SiO2 on Si0.75Ge0.25(001) strained to Si, Ge atom (bonded to 4 Si at 2.39 to 2.54 Å; 2.3 Å from the defect's centre; 0.5 Å into the Si0.75Ge0.25 from the interface) at a Ge vacancy (charge -1; spin moment 1 μB; 2.1 Å into the Si0.75Ge0.25 from the interface) in a stack by HSE (remark: one small model of the interface; the alloy is an ordered stand-in) -> intrinsic-atomic-orbital (IAO) charge of Ge (ground state) -0.31 e
Si0.5Ge0.5(001) channel strained to Si with HfO2/SiO2 as gate dielectric, Ge atom (bonded to 1 H at 1.69 Å, 2 Si at 2.37 to 2.39 Å and 1 Ge at 2.42 Å; bonded to the added H; 7.1 Å into the Si0.5Ge0.5 from the Si0.5Ge0.5/SiO2 interface at the channel's lower face) at interstitial H (charge +1; 8.1 Å into the Si0.5Ge0.5 from the Si0.5Ge0.5/SiO2 interface at the channel's lower face) in a stack by HSE (remark: one small model of the interface; the alloy is an ordered stand-in; includes a wider rearrangement of the stack; atoms move off their sites) -> intrinsic-atomic-orbital (IAO) charge of Ge (ground state) 0.16 e
GeO2 on Ge(001), Ge atom (bonded to 3 O at 1.86 to 1.92 Å; 0.0 Å from the defect's centre; 3.4 Å into the amorphous GeO2 from the interface) at a Ge dangling bond (backed by three O) (charge -1; 3.4 Å into the amorphous GeO2 from the interface) in a stack by HSE (remark: one small model of the interface) -> intrinsic-atomic-orbital (IAO) charge of Ge (ground state) 0.80 e